## sapphire (Al2O3), interstitial nickel (Ni_i)
r2SCAN with HSE06 band edges results
(0/1+) donor level above the valence band: 5.82 eV
(0/1+) donor level below the conduction band: 2.27 eV
(2−/0) transition level above the valence band: 7.44 eV
(2−/0) transition level below the conduction band: 0.65 eV

## MgGeN2 (I-42d), Gd on Mg's site
HSE06 results
remark: 4f levels left out
(0/1+) donor level above the valence band: 3.91 eV
(0/1+) donor level below the conduction band: 0.05 eV

## InSbSe (Cm, No. 8), missing selenium atom (V_Se), site 2a at 0.89 0 0.22
r2SCAN+rVV10 with HSE06 band edges results
remark: further charges may be stable
(1−/0) acceptor level above the valence band: 1.38 eV
(1−/0) acceptor level below the conduction band: 0.13 eV

## CaGa2Se4 (Fddd, No. 70), gallium-on-selenium antisite (Ga_Se), site 32h at 0.0 0.09 0.25
r2SCAN with HSE06 band edges results
remark: further charges may be stable
(2+/3+) triple donor level above the valence band: 0.35 eV
(2+/3+) triple donor level below the conduction band: 2.69 eV
(1+/2+) double donor level above the valence band: 1.17 eV
(1+/2+) double donor level below the conduction band: 1.86 eV
(1−/1+) transition level above the valence band: 1.66 eV
(1−/1+) transition level below the conduction band: 1.37 eV

## Na2LuMoO4(PO4) (Ibca), O vacancy, site 16f at 0.24 0.01 0.57
r2SCAN with HSE06 band edges results
remark: further charges may be stable
(0/2+) transition level above the valence band: 3.58 eV
(0/2+) transition level below the conduction band: 2.13 eV

## Ba2GaGeN (P21/m, No. 11), nitrogen-on-germanium antisite (N_Ge)
HSE06 results
(0/1+) donor level above the valence band: 0.38 eV
(0/1+) donor level below the conduction band: 0.00 eV

## Ag2BiSbS4 (Imma, No. 74), missing sulfur atom (V_S), site 8h at 0 0.0 0.75
r2SCAN with HSE06 band edges results
remark: further charges may be stable; By its imaginary polar vibration the perfect crystal would distort at 0 K, and these numbers are for the undistorted form
(0/2+) transition level above the valence band: 0.41 eV
(0/2+) transition level below the conduction band: 0.60 eV

## h-BN (P63/mmc), Al on B's site next to C on B's site
HSE06 results
(0/1+) donor level above the valence band: 3.88 eV
(0/1+) donor level below the conduction band: 1.67 eV
(1−/0) acceptor level above the valence band: 4.77 eV
(1−/0) acceptor level below the conduction band: 0.78 eV

## sanmartinite (ZnWO4), samarium replacing zinc (Sm_Zn)
r2SCAN with HSE06 band edges results
remark: further charges may be stable; 4f levels left out
(0/1+) donor level above the valence band: 3.92 eV
(0/1+) donor level below the conduction band: 0.47 eV

## CaGe2O5 (P-1), O vacancy, site 2i at 0.07 0.93 0.25
DD-RSH-CAM results
remark: further charges may be stable
(0/2+) transition level above the valence band: 4.49 eV
(0/2+) transition level below the conduction band: 1.87 eV
(2−/0) transition level above the valence band: 5.41 eV
(2−/0) transition level below the conduction band: 0.94 eV

## Y4N2S3 (Pnnm, No. 58), interstitial hydrogen (H_i)
r2SCAN with HSE06 band edges results
(1−/1+) transition level above the valence band: 1.91 eV
(1−/1+) transition level below the conduction band: 0.22 eV

## BeCN2 (I-4m2), Fe on Be's site
r2SCAN with HSE06 band edges results
remark: further charges may be stable
(3−/2−) triple acceptor level above the valence band: 4.83 eV
(3−/2−) triple acceptor level below the conduction band: 0.18 eV

## beta-Ga2O3 (C2/m), Li on Ga's site next to Si on Ga's site
PBE0 results
(0/1+) donor level above the valence band: 1.50 eV
(1−/0) acceptor level above the valence band: 1.71 eV

## ScPSe3S (P-1, No. 2), fluorine replacing sulfur (F_S)
DD-RSH-CAM results
(0/1+) donor level above the valence band: 0.91 eV
(0/1+) donor level below the conduction band: 1.43 eV
(1−/0) acceptor level above the valence band: 1.26 eV
(1−/0) acceptor level below the conduction band: 1.09 eV

## Cs2Ni3S4 (P63/mmc, No. 194), fluorine replacing sulfur (F_S), site 4f at 1/3 2/3 0.65
r2SCAN+rVV10 with HSE06 band edges results
(0/1+) donor level above the valence band: 0.82 eV
(0/1+) donor level below the conduction band: 1.56 eV
(1−/0) acceptor level above the valence band: 1.97 eV
(1−/0) acceptor level below the conduction band: 0.41 eV

## cubic Sc2O3 (Ia-3, No. 206), vacancy–vacancy complex (V_O–V_Sc)
PBE0 results
(2−/1−) double acceptor level above the valence band: 5.03 eV
(3−/2−) triple acceptor level above the valence band: 5.80 eV